First-principles data

With r2SCAN+SOC, we obtain for a (100)-oriented surface of SrIrBN [P4/nmm, #129] (16.9 Å thick layer) a DOS near EF (about ±0.2 eV) of 0.391 states/eV per atom.
With HSE06 hybrid DFT, we obtain for a (112̄0)-oriented surface of Sr-Mg-Au-Ag compound SrMgAuAg [R3m, #160] (7.0 Å thick layer) (remark: doubtful) a DOS near EF (about ±0.2 eV) of 0.384 states/eV per atom.
Calculations on a (110) film of Ca-Hg compound CaHg (thickness ≈ 10 Å, Mg substituted for the outermost Hg) with WC yield a DOS near EF (about ±0.2 eV) of 0.810 states/eV per atom.
With GGA-PBEsol, we obtain for a (010)-oriented surface of Mg-In-Ga compound Mg₃In₂Ga [Cmmm, #65] (6.8 Å thick layer) a DOS near EF (about ±0.2 eV) of 0.577 states/eV per atom.
Calculations on a (100) film of vanadium tungsten silicide (V₂WSi₂) (with a thickness of about 10 Å, orientation given in the ordered crystal's own axes) with rev-vdW-DF2 yield a DOS near EF (about ±0.2 eV) of 0.747 states/eV per atom.
With GAM, we obtain for a (101̄1)-oriented surface of platinum palladium silicide (Pt₂PdSi₄) [R3̄m, #166] (9.9 Å thick layer) a DOS near EF (about ±0.2 eV) of 0.444 states/eV per atom.
With GGA-PBEsol, we obtain for the (10-11) surface of RuIr4 [R-3m] (9.3 Å film) a DOS near EF (about ±0.2 eV) of 1.162 states/eV per atom.
Calculations on a (111)-oriented surface of niobium (Nb) [Fd3̄m, #227] (15.4 Å thick layer) with r2SCAN+SOC (remark: doubtful) yield a DOS near EF (about ±0.2 eV) of 0.839 states/eV per atom.
With HSE06 hybrid DFT, we obtain for a (100)-oriented surface of lanthanum ruthenium iridium boride (LaRuIrB₂) [I4̄m2, #119] (5.9 Å thick layer) (remark: doubtful) a DOS near EF (about ±0.2 eV) of 0.384 states/eV per atom.
Calculations on a (110)-oriented surface of Pt-Pd compound Pt₅Pd [P4/mmm, #123] (5.9 Å thick layer) with HSE06 hybrid DFT yield a DOS near EF (about ±0.2 eV) of 0.898 states/eV per atom.
Calculations on the (010) surface of Ti3AuAl2 [Cmmm] (5.9 Å film) with MS-PBEl yield a DOS near EF (about ±0.2 eV) of 1.283 states/eV per atom.
With GGA-PBEsol, we obtain for the (311) surface of Ag [Fm-3m] (12.2 Å film) a DOS near EF (about ±0.2 eV) of 0.257 states/eV per atom.
With GGA-PBEsol, we obtain for the (101) surface of W5Mo [P4/mmm] (12.0 Å film) a DOS near EF (about ±0.2 eV) of 0.699 states/eV per atom.
Calculations on a (001)-oriented surface of Zr₆N₂O [Pnnm, #58] (9.7 Å thick layer) with vdW-DF2 yield a DOS near EF (about ±0.2 eV) of 0.773 states/eV per atom.
Calculations on a (112̄0)-oriented surface of Ba-Sr-Zn-Ga compound Ba₂SrZn₂Ga₂ [R3̄m, #166] (11.2 Å thick layer) with HISS yield a DOS near EF (about ±0.2 eV) of 0.652 states/eV per atom.
With GGA-PBEsol, we obtain for a (100)-oriented surface of Ba-Pt-Ni-Al compound BaPtNiAl₅ [Imm2, #44] (6.2 Å thick layer) a DOS near EF (about ±0.2 eV) of 0.608 states/eV per atom.
Calculations on a (100) film of TaGeSb (around 7 Å in thickness, indices relative to the ordered structure's axes, outermost Ta exchanged for Nb) with mBEEF yield a DOS near EF (about ±0.2 eV) of 0.761 states/eV per atom.
Calculations on a (0001)-oriented surface of Au-Al compound AuAl [P6₃/mcm, #193] (9.5 Å thick layer) with r2SCAN meta-GGA yield a DOS near EF (about ±0.2 eV) of 0.281 states/eV per atom.
With r2SCAN+SOC, we obtain for the (11-20) surface of Ti3TaIn2C2 [P3m1] (6.2 Å film) a DOS near EF (about ±0.2 eV) of 0.613 states/eV per atom.
Calculations on the Sc-Ir-Pt compound Sc₂IrPt [P4/mmm, #123] with WC (remark: doubtful) yield a DOS near EF (about ±0.2 eV) of 0.456 states/eV per atom.
Calculations on a (100)-oriented surface of cerium copper silicide (CeCu₂Si₂) [I4/mmm, #139] (4.0 Å thick layer) with GGA-PBEsol yield a DOS near EF (about ±0.2 eV) of 2.755 states/eV per atom.
Calculations on a (100)-oriented surface of Zr-Rh-Ag compound ZrRhAg₂ [I4/mmm, #139] (7.6 Å thick layer) with HSEsol yield a DOS near EF (about ±0.2 eV) of 0.353 states/eV per atom.
With GGA-PBEsol, we obtain for a (010)-oriented surface of Sr-Au-Ga compound Sr₃Au₂Ga₄ [C2/m, #12] (4.5 Å thick layer) a DOS near EF (about ±0.2 eV) of 0.473 states/eV per atom.
With GGA-PBEsol, we obtain for a (001)-oriented surface of Ta-Ni-Cu compound TaNi₆Cu₅ [P2/m, #10] (12.2 Å thick layer) a DOS near EF (about ±0.2 eV) of 0.618 states/eV per atom.
With DFT-LDA, we obtain for a sheet of GeSeTe [P3m1] (3 layers) a DOS near EF (about ±0.2 eV) of 0.598 states/eV per atom.
With r2SCAN meta-GGA, we obtain for a (100)-oriented surface of strontium rhodium cobalt silicide (SrRhCoSi₂) [I4̄m2, #119] (6.0 Å thick layer) (remark: doubtful) a DOS near EF (about ±0.2 eV) of 0.599 states/eV per atom.
With GGA-PBEsol, we obtain for a (110)-oriented surface of samarium platinum silicide (SmPtSi) [I4₁md, #109] (5.9 Å thick layer) a DOS near EF (about ±0.2 eV) of 3.551 states/eV per atom, a DOS spin polarization near EF of 84.78 % and a largest atomic spin magnetic moment of 5.644 Bohr magnetons.
With DFT-LDA, we obtain for the Sr-Pt-Al compound Sr₂Pt₂Al₃ [C2/m, #12] a DOS near EF (about ±0.2 eV) of 0.420 states/eV per atom.
With GGA-PBEsol, we obtain for a (101) film of Zr-Ti-Zn compound Zr₂TiZn₃ (~12 Å slab cut parallel to the {310} planes of the cubic parent structure) (remark: doubtful: the cells may be in different spin or electronic states, so their differences needn't come from the stated change) a DOS near EF (about ±0.2 eV) of 0.933 states/eV per atom.
With HSE06 hybrid DFT, we obtain for a (101) film of Ba-Sr-In compound BaSr₂In₃ (parent-cubic {310} orientation, thickness of about 8 Å, with replacement of the outermost indium by aluminum) a DOS near EF (about ±0.2 eV) of 0.481 states/eV per atom.
Calculations on TaNb2WC4 [R3m] with r2SCAN meta-GGA yield a DOS near EF (about ±0.2 eV) of 0.336 states/eV per atom.
Calculations on a (111) film of hafnium silicide (Hf₃Si) (slab thickness of about 7 Å) with DFT-LDA yield a DOS near EF (about ±0.2 eV) of 1.219 states/eV per atom.